DFT results

Within PBEsol, CuBC4N4 (P-43m) (-2.4% biaxial strain in the (001) plane, other dimensions held) is found to have an ε(0) of 3.5.
trigonal Ba$_2$Zn$_2$O$_2$SeTe (P3m1) was studied in PBEsol (remark: doubtful), where its ε(0) equals 12.2.
Within PBEsol, monoclinic ordered ZnS$_{0.75}$Se$_{0.25}$ (Cm) is found to have an ε(0) of 9.2.
ZnMg3S3Se (R3m) (+0.5% biaxial strain in the (11-20) plane) was studied in r2SCAN, where its ε(0) equals 7.2.